Simulation summary

Crystal & Symmetry & Case & Theory & Remark & Result \\
\hline
Ca$_3$SrO$_4$ & Cmmm & - & PBEsol & - & directional harmonic mean hole mass ⟨1/m$_h$*⟩⁻¹ 0.818 m₀; Voigt–Reuss–Hill shear modulus 72.73 GPa; Young's modulus E in the Hill approximation 178.4 GPa; Poisson's ratio ν$_H$ in the Hill approximation 0.227; polycrystalline P-wave velocity 7.261 km s⁻¹ \\
BaAg$_2$SnS$_3$Se & P1 & - & r2SCAN & - & directional harmonic mean hole mass ⟨1/m$_h$*⟩⁻¹ 0.447 m₀ \\
Sn$_3$P$_4$ & P-43m & - & mTASK & - & directional harmonic mean hole mass ⟨1/m$_h$*⟩⁻¹ 0.397 m₀ \\
Al$_6$P$_5$As & C222 & - & BEEF-vdW & - & directional harmonic mean hole mass ⟨1/m$_h$*⟩⁻¹ 0.345 m₀ \\
BiSbSeTe$_2$ & C2/m & - & HSE06+D3(BJ) & doubtful: the gap is so narrow that the bands may be inverted & directional harmonic mean hole mass ⟨1/m$_h$*⟩⁻¹ 0.055 m₀ \\
Ba2CaZnO4 & Cmmm & - & r2SCAN+D4 & - & directional harmonic mean hole mass ⟨1/m$_h$*⟩⁻¹ 1.185 m₀ \\
LaMnBiO$_6$ & P312 & - & r2SCAN & not the ground state; doubtful & directional harmonic mean hole mass ⟨1/m$_h$*⟩⁻¹ 3.702 m₀ \\
Tl$_2$SBr$_2$Cl$_4$ & I4/mmm & - & LDA & doubtful & directional harmonic mean hole mass ⟨1/m$_h$*⟩⁻¹ 0.836 m₀ \\
Ag$_5$InF$_8$ & C2/m & - & r2SCAN & doubtful & directional harmonic mean hole mass ⟨1/m$_h$*⟩⁻¹ 5.901 m₀ \\
SrB2C2 & I4/mcm & - & PBEsol+D3 & doubtful: the gap is so narrow that the bands may be inverted & directional harmonic mean hole mass ⟨1/m$_h$*⟩⁻¹ 0.519 m₀ \\
Ga$_2$In$_3$N$_5$ & R3m & - & r2SCAN & - & directional harmonic mean hole mass ⟨1/m$_h$*⟩⁻¹ 0.144 m₀ \\
Li$_2$TiCl$_6$ & R-3 & - & SG4 & - & directional harmonic mean hole mass ⟨1/m$_h$*⟩⁻¹ 1.602 m₀ \\
CdZn$_4$Te$_5$ & P3m1 & - & LDA & - & directional harmonic mean hole mass ⟨1/m$_h$*⟩⁻¹ 0.267 m₀ \\
Sn$_3$GeS$_4$ & Pm & - & LDA & - & directional harmonic mean hole mass ⟨1/m$_h$*⟩⁻¹ 0.239 m₀; Voigt–Reuss–Hill shear modulus 27.40 GPa; Young's modulus E in the Hill approximation 67.96 GPa; Poisson's ratio ν$_H$ in the Hill approximation 0.240 \\
LaInCu2O4 & P-3m1 & - & PBEsol & - & directional harmonic mean hole mass ⟨1/m$_h$*⟩⁻¹ 1.895 m₀; Voigt–Reuss–Hill shear modulus 23.07 GPa; Young's modulus E in the Hill approximation 64.76 GPa; single-crystal elastic constant C11 142.6 GPa; single-crystal elastic constant C12 77.50 GPa \\
strontium pyrovanadate & C2/m & - & r2SCAN & - & directional harmonic mean hole mass ⟨1/m$_h$*⟩⁻¹ 2.932 m₀ \\
CsKRbLaI$_6$ & R3 & - & r2SCAN & doubtful & directional harmonic mean hole mass ⟨1/m$_h$*⟩⁻¹ 5.342 m₀ \\
Sr$_2$AuP & R3m & - & PBEsol & doubtful & directional harmonic mean hole mass ⟨1/m$_h$*⟩⁻¹ 1.571 m₀ \\
Na$_3$Sr$_3$P$_2$Sb & P-62m & - & mBEEF & - & directional harmonic mean hole mass ⟨1/m$_h$*⟩⁻¹ 0.469 m₀ \\
Na$_2$GeCl$_4$ & Cmmm & - & PBEsol & doubtful & directional harmonic mean hole mass ⟨1/m$_h$*⟩⁻¹ 2.283 m₀ \\
B1 strontia & - & pressurized to 8 GPa & LDA (VWN) & doubtful & directional harmonic mean hole mass ⟨1/m$_h$*⟩⁻¹ 0.804 m₀ \\
NaSr2LaS4 & P2/m & - & MS0 & - & directional harmonic mean hole mass ⟨1/m$_h$*⟩⁻¹ 0.968 m₀ \\
Cd$_3$Zn$_2$STe$_4$ & Cm & - & PBEsol & - & directional harmonic mean hole mass ⟨1/m$_h$*⟩⁻¹ 0.167 m₀ \\
Ba$_2$C$_3$ & Pnnm & - & r2SCAN & - & directional harmonic mean hole mass ⟨1/m$_h$*⟩⁻¹ 0.991 m₀ \\